crystal	space group	case	theory	E_surf [J m⁻²]
Co₂Ga₂Ge(101̄0) surface	P3̄m1	13.7 Å thick film	DFT (PBEsol)	1.99
Cu₂ZrS₃(1 1 0) surface	C2/m	10.9 Å thick film	DFT (r2SCAN)	0.60
In₆PSb₅(1 0 0) surface	C2	13.6 Å thick film	DFT (PBEsol)	0.44
CoGaGe(1 0 0) surface	P4/nmm	11.8 Å thick film	DFT (PBEsol)	1.28